First-principles data

| crystal | symmetry | functional | total magnetic moment per atom [μB/atom] |
|---|---|---|---|
| orthorhombic Hg₂Cd₃Se₅ | Imm2, orthorhombic | r2SCAN+rVV10 | 0.00 |